Simulation summary

- interstitial O2 molecule in a-GaZnO with Ga:Zn = 1:5, at a site beside a void where it rests at charge 0 as a triplet O2 molecule, with O bonded to Zn at 2.49 Å, and O bonded to no metal, Fermi level at the conduction band minimum, against O2 gas: HISS (remark: a learned potential made the glass; not checked against measurements, and a related check on crystals missed; without dispersion; one site in one model) formation energy (charge 0) 0.42 eV, formation energy (charge -1) -0.59 eV, formation energy (charge -2) -1.55 eV
- nitrogen incorporated in place of oxygen in an amorphous oxide of In, Ga and Zn in the atomic ratio 5:1:6, at an O site originally bonded to Zn at 1.91 Å, Zn at 1.93 Å, Zn at 1.94 Å, Zn at 1.98 Å, Fermi level at the conduction band minimum, against ½N2 and ½O2: DD-PBE0 (remark: a learned potential made the glass; not checked against measurements, and a related check on crystals missed; a single hole may be bound too weakly; one site in one model) formation energy (charge 0) 5.07 eV
- SiFI surface species on a Mo3Si(110) slab with silicon termination: optB88-vdW//rev-vdW-DF2 (remark: the same calculation in rev-vdW-DF2 missed its lab check) formation energy (against HF(g), SiH4(g), HI(g) and H2(g)) -3.07 eV
- Mo(N(CH3)2)3 adsorbed on Si-terminated tetragonal MoSi2(112) precovered with 15.7 Si per nm², 1.65 nm² cell: r²SCAN+rVV10//rev-vdW-DF2 (remark: the same calculation in rev-vdW-DF2 missed its lab check on clean surfaces; the surface itself rearranges; an adsorbed state may be short-lived; the search may have missed a lower arrangement of the layer; the layer is metastable) formation energy (against Mo(s), CH4(g), NH3(g) and H2(g)) 5.11 eV, change in adsorption energy from the clean surface (positive if weaker) 1.70 eV